{"compound": "the aqueous oxidation of the Si-P bond of SiH2(OH)-PH2 (a cluster model of phosphorus-doped silicon) by peracetic acid", "system": "3 further explicit waters, etchant at 1 mol/L, multistep oxidation", "method": "ωB97M-V/C-PCM//B3LYP-D4", "remark": "this method missed its lab check", "relative Gibbs energy of TS4 (Si-O bond forming, 25 °C, separated reactants = 0) [kJ/mol]": -281.3, "Gibbs energy of the fourth intermediate relative to the separated reactants (adduct after the oxidant has split, 25 °C) [kJ/mol]": -293.7, "G(product complex) − G(separated reactants) at 25 °C [kJ/mol]": -399.3}